With GGA-PBE, we obtain for Cu2GePSb (P4mm) (keeping the Cu2GePAs lattice) a mean distance to the nearest neighbour of 2.527 Å and a mean distance from the Sb site to its 5 nearest neighbours of 2.655 Å.